Calculated properties

formula, symmetry, functional, computed lowest direct band-gap energy E_dir [eV]
B6NP4As, P3m1, GW (G₀W₀@HSE06), 1.467